Crystal	Symmetry	Method	Remark	Result
LaGaO3(100)/rhombohedral BaTiO3(11-20) interface	-	r2SCAN+rVV10	-	interfacial work of separation 2.92 J m⁻²; d_min (film–substrate) 2.00 Å; dipole-induced potential shift at the interface 0.249 eV
V(110) on Sr-terminated SrHfO3(010) (orthorhombic perovskite structure)	-	r2SCAN+rVV10	-	film–substrate separation 2.39 Å
Ge0.90625Sn0.09375/Ge on Ge(001)	-	HSE06 + spin-orbit coupling	-	conduction band offset Ec(Ge) − Ec(Ge0.90625Sn0.09375) 0.0599 eV; valence band offset Ev(Ge0.90625Sn0.09375) − Ev(Ge) 0.197 eV; theoretical band gap of Ge0.90625Sn0.09375 0.459 eV; theoretical band gap of Ge 0.716 eV
CaCdZrTiO6	P4_2, #77	r2SCAN	-	net magnetization 0.00 μB per atom
RuO2(100)/tetragonal HfO2(100) interface	-	r2SCAN+rVV10	-	d_min (film–substrate) 1.81 Å; dipole-induced potential shift at the interface 0.961 eV
Au(100)/SiC2N4(100) interface	-	r2SCAN+rVV10	this method failed a lab check: work of separation	interfacial work of separation 1.09 J m⁻²
TiN/InGaAs2(001) Schottky contact	-	r2SCAN	-	specific interface energy γi 1.44 J m⁻²
Er/ZnTe(001) Schottky contact	-	r2SCAN	-	specific interface energy γi -1.71 J m⁻²
SrS(100)/MoSe2(0001)	-	r2SCAN+rVV10 with HSE06 band edges	-	valence band offset Ev(SrS) − Ev(MoSe2) 0.227 eV; conduction band offset Ec(SrS) − Ec(MoSe2) 2.24 eV
NaI(100)/BP(100)	-	r2SCAN+rVV10 with HSE06 band edges	-	valence band offset Ev(NaI) − Ev(BP) -0.735 eV; conduction band offset Ec(NaI) − Ec(BP) 1.78 eV
Bi on SiGe(110)	-	r2SCAN	-	specific interface energy γi 0.606 J m⁻²
NbC(100)/NbB(010) interface	-	r2SCAN+rVV10	-	interfacial work of separation 5.75 J m⁻²; d_min (film–substrate) 2.09 Å; contact potential difference Φ(NbC) − Φ(NbB) -0.292 eV
SrGe2As2	P4_2mc, #105	r2SCAN	-	formation energy -0.56 eV atom⁻¹
ScZr6N8	Fm-3m, #225	r2SCAN	-	formation energy -1.90 eV atom⁻¹
IrO2(100)/rhombohedral LaAlO3(10-14) interface	-	r2SCAN+rVV10	-	d_min (film–substrate) 1.90 Å; dipole-induced potential shift at the interface 1.32 eV
TiIr3(100) deposited on cubic ZnS(100), coincidence cell 2	-	r2SCAN+rVV10 with HSE06 band edges	this method failed a lab check: a barrier's change between two metals on one substrate	barrier height ΦBn 1.84 eV; barrier height ΦBp 1.56 eV